First-principles data

Calculations on LaAsO4 (space group I4_1/amd) (lattice fixed to that of LaVO4) with PBEsol yield a G_Hill of 36.65 GPa, an E_VRH of 99.12 GPa, a C11 of 188.9 GPa, a C12 of 34.07 GPa and a C13 of 81.42 GPa.
Calculations on CO2 (space group Pbcn) with SCAN yield a theoretical bandgap energy of 7.32 eV.
Calculations on Na6CdSn2 (space group C2/m) (pressurized to 2 GPa) with r2SCAN yield an atomic volume of 26.2 Å^3/atom.
Calculations on Ti2NbSb (space group Ama2) (biaxially strained by -2.25% in the (001) plane) with PET-OMat-S (machine-learned potential) yield an atomic volume of 17.7 Å^3/atom.
Calculations on α-MnMoO4-type CrVO4 (space group C2/m) (pressurized to 3 GPa) with EV93 yield a theoretical bandgap energy of 1.06 eV. In experiments on CrVO4 (phase II) at ambient pressure, the band gap is 2.6 eV.
Calculations on AsTe (space group Fm-3m) (under +2.4% shear between [001] and [110]) with PBEsol (remark: doubtful: the k-mesh, or the interpolation on it, may be too coarse) yield an elastic strain energy of 0.096 meV per atom and a shear component of the stress tensor of 0.133 GPa.
With r2SCAN, we obtain for Ga8P7Sb (space group I-42m) a directionally averaged hole effective mass (harmonic mean) of 0.224 m₀.
Calculations on RhNi3Cu4 (space group I4/mmm) with MACE-MPA-0 (machine-learned potential) yield a C44 of 100.9 GPa, a νH of 0.326, an isotropic aggregate VP of 5.101 km/s, a vt (polycrystal) of 2.594 km/s and a θD from the mean sound velocity of 378.5 K.